We ran r2SCAN on an unrelaxed geometry taken from a crystal on gaseous Fe(phen)2(CNS)2 (from the crystal with space group Pbcn, 4 formula units per primitive cell) and found that its energy of the S = 1 state relative to the S = 2 state is 102 kJ/mol and its energy of the S = 0 state relative to the S = 2 state is 114 kJ/mol.